When La2O2Se (P-3m1) is calculated with r2SCAN, the ρ is 6.20 g/cm^3, the decomposition energy ΔEd (compound minus competing phases) is -116 meV per atom and the cohesion energy is 6.61 eV atom⁻¹.

We ran r2SCAN+rVV10 on NaYSe2 (R-3m) and found that its ρ is 4.45 g/cm^3, its decomposition energy ΔEd (compound minus competing phases) is -155 meV per atom and its cohesion energy is 4.71 eV atom⁻¹.

When IrZn4 (I4/m) is calculated with r2SCAN, the ρ is 10.94 g/cm^3, the decomposition energy ΔEd (compound minus competing phases) is 37 meV per atom, the cohesion energy is 2.80 eV atom⁻¹ and the electronic DOS g(EF) is 0.30 per eV per atom.

We ran r2SCAN on Ba2LaCu4O8 (Cmmm) and found that its ρ is 6.32 g/cm^3, its cohesion energy is 4.96 eV atom⁻¹ and its electronic DOS g(EF) is 0.142 per eV per atom.

We ran r2SCAN+rVV10 on Sc3SiS2 (Immm) and found that its ρ is 3.39 g/cm^3, its decomposition energy ΔEd (compound minus competing phases) is 12 meV per atom, its cohesion energy is 5.67 eV atom⁻¹ and its electronic DOS g(EF) is 0.28 per eV per atom.

When Ni2PdSb6 (P-31m) is calculated with r2SCAN+rVV10, the ρ is 8.04 g/cm^3, the decomposition energy ΔEd (compound minus competing phases) is 23 meV per atom, the cohesion energy is 3.66 eV atom⁻¹ and the electronic DOS g(EF) is 0.34 per eV per atom.

We ran r2SCAN on MnGa35N36 (Cm) and found that its ρ is 6.07 g/cm^3, its decomposition energy ΔEd (compound minus competing phases) is 18 meV per atom and its cohesion energy is 4.45 eV atom⁻¹.

When Li2Mn2C12O12·2H2O (P21/c) is calculated with r2SCAN, the ρ is 2.20 g/cm^3, the decomposition energy ΔEd (compound minus competing phases) is 154 meV per atom and the cohesion energy is 5.50 eV atom⁻¹.

We ran r2SCAN on CaTi3Bi4 (P-3m1) and found that its ρ is 6.57 g/cm^3, its decomposition energy ΔEd (compound minus competing phases) is 198 meV per atom, its cohesion energy is 3.42 eV atom⁻¹ and its electronic DOS g(EF) is 0.47 per eV per atom.

When SrSbF5 (Pbcm) is calculated with r2SCAN, the ρ is 4.67 g/cm^3, the decomposition energy ΔEd (compound minus competing phases) is -32 meV per atom and the cohesion energy is 4.52 eV atom⁻¹.

When Ag2TeBr6 (R-3) is calculated with r2SCAN+rVV10, the ρ is 5.23 g/cm^3, the decomposition energy ΔEd (compound minus competing phases) is 3 meV per atom and the cohesion energy is 2.38 eV atom⁻¹.

When Cu2MgO3 (Pmmn) is calculated with r2SCAN, the ρ is 5.54 g/cm^3, the decomposition energy ΔEd (compound minus competing phases) is 35 meV per atom and the cohesion energy is 4.47 eV atom⁻¹.